First-principles data

AgNa7Pd4SeTe7 (Cm) by r2SCAN+rVV10 → net spin moment 0.00 Bohr magnetons per atom
N4TaTbTi (P2_1/c) by DFT-r2SCAN (remark: 4f moments left out) → net spin moment 0.00 Bohr magnetons per atom
Sc3GaO4 (R-3) by DFT-r2SCAN → net spin moment 0.00 Bohr magnetons per atom
FNbO4Se (Pmm2) by r2SCAN+rVV10 → net spin moment 0.00 Bohr magnetons per atom
MnSnVO6 (P21212) by r2SCAN+U+rVV10 (remark: the magnetic order is undecided) → net spin moment 0.44 Bohr magnetons per atom
AgCuPtS2 (P21/c) by r2SCAN+rVV10 → net spin moment 0.00 Bohr magnetons per atom
Cs3N2Pr (Cmcm) by DFT-r2SCAN (remark: 4f moments left out; the magnetic order is undecided) → net spin moment 0.11 Bohr magnetons per atom
AgHf2Se4 (C2/c) by r2SCAN+rVV10 → net spin moment 0.00 Bohr magnetons per atom
CoPd5Se4 (I222) by DFT-r2SCAN (remark: the magnetic order is undecided) → net spin moment 0.00 Bohr magnetons per atom
Cu3Nb2N3S (Cmcm) by r2SCAN+rVV10 → net spin moment 0.00 Bohr magnetons per atom
I2OSi (Pna2_1) by DFT-r2SCAN → net spin moment 0.00 Bohr magnetons per atom
AlO5Sr2Y (Fmmm) by DFT-r2SCAN → net spin moment 0.00 Bohr magnetons per atom
Al2Se5Sr2 (C2/c) by DFT-r2SCAN → net spin moment 0.00 Bohr magnetons per atom
Cu3MgSi4O12 (P2/m) by r2SCAN+U (remark: the magnetic order is undecided) → net spin moment 0.00 Bohr magnetons per atom
CoF7NiSc (Pna2_1) by r2SCAN+U+rVV10 → net spin moment 0.00 Bohr magnetons per atom
BN2O6P3 (C2) by r2SCAN+rVV10 → net spin moment 0.00 Bohr magnetons per atom